| Formula | Space group | Method | Formation enthalpy [eV per atom] |
|---|---|---|---|
| TiCu2Rb2S4 | P42/mcm | vdW-DF2 | -1.21 |
| AlHfAu2 | Fm-3m | vdW-DF2 | -0.43 |
| D-type erbium sesquisulfide | - | vdW-DF-cx | -2.18 |
| TlPbI3 | Cmcm | DFT (PBE) | -0.66 |